compound & space group & case & functional & result \\
\hline
(C$_{10}$H$_6$)(C$_8$H$_4$N$_2$) & P$\bar{1}$, no. 2 & - & HSE06 hybrid DFT & theoretical least direct gap 3.46 eV; theoretical band gap with spin-orbit coupling 3.43 eV \\
BaSrZn$_2$ & Pmc2$_1$, no. 26 & - & r2SCAN meta-GGA & bulk modulus 23 GPa \\
SrZr(PO$_4$)$_2$ & P$\bar{3}$m1, no. 164 & - & r2SCAN meta-GGA & distance to the next valence band 0.00 eV \\
PdPtGe$_2$ & P$\bar{3}$m1, no. 164 & - & r2SCAN meta-GGA & field gradient Vzz (Pd) -6.36 ×10²¹ V/m²; field gradient's asymmetry (Pd) 0.00; quadrupole coupling size (Pd) 101 MHz; highest NQR line (Pd) 30.4 MHz; field gradient Vzz (Ge) 3.55 ×10²¹ V/m²; field gradient's asymmetry (Ge) 0.01 \\
MgSnP$_2$O$_7$ & P$\bar{1}$, no. 2 & - & r2SCAN meta-GGA & electrons per atom (filled shells, Sn 5s) 1.8; band centre from the valence band top (filled shells, Sn 5s) -3.49 eV; electrons per atom (filled shells, Sn 5p) 1.0; band centre from the valence band top (filled shells, Sn 5p) -4.52 eV; electrons per atom (filled shells, P 3p) 1.1; band centre from the valence band top (filled shells, P 3p) -6.88 eV \\
NbCrGaC & P$\bar{6}$m2, no. 187 & - & r2SCAN meta-GGA & nearest neighbours (Cr–C) 1.99 Å; nearest neighbours (Nb–C) 2.21 Å; nearest neighbours (Cr–Ga) 2.71 Å; nearest neighbours (Nb–Ga) 2.83 Å \\
CrMnRhSi & F$\bar{4}$3m, no. 216 & - & r2SCAN meta-GGA & magnetic moment 0.50 μB per atom \\
Sr$_3$MnSn$_2$O$_9$ & P$\bar{3}$m1, no. 164 & 119Sn Mössbauer spectroscopy & r2SCAN meta-GGA & isomer shift against CaSnO3 or SnO2 (Sn) -0.04 mm/s; quadrupole splitting (Sn) 0.03 mm/s; field gradient Vzz (Sn) -0.38 ×10²¹ V/m²; field gradient's asymmetry (Sn) 0.03 \\
Ti$_3$Cr$_2$Ga$_6$ & Pmmn, no. 59 & - & HSE06 hybrid DFT & theoretical band gap 0.00 eV \\
beta-cadmium diphosphide & - & - & r2SCAN meta-GGA & mean Bader basin volume (Cd) 22.8 Å³; mean Bader basin volume (P) 23.7 Å³ \\
Rb3(B12H12)I & R-3m & - & r2SCAN meta-GGA & shear modulus 9.3 GPa; Young's modulus 23.1 GPa; Poisson ratio 0.24; density 2.43 g/cm³; hydrostatic bulk modulus 14.9 GPa; universal anisotropy index 0.54 \\
ScSbTe & Pnma & - & r2SCAN+rVV10 & volume 25.2 Å³ per atom \\
Hf2MnGa2 & C2/m & - & r2SCAN meta-GGA & largest spin moment within a sphere 3.34 μB \\
K$_5$TiCl$_8$ & Cmmm, no. 65 & - & r2SCAN+U+rVV10 & effective density of valence states at 300 K 6.4e+20 per cm³; distance to the next valence band of its spin 1.64 eV; distance to the valence top of the other spin 1.72 eV \\
Mg$_2$Co$_3$Sn & P6$_3$/mmc, no. 194 & - & r2SCAN meta-GGA & theoretical band gap 0.00 eV \\
Ba$_5$Pt$_2$Zn$_5$ & C2/m, no. 12 & - & r2SCAN meta-GGA & resistivity times mean free path along worst axis 32.3 ×10⁻¹⁶ Ω m² \\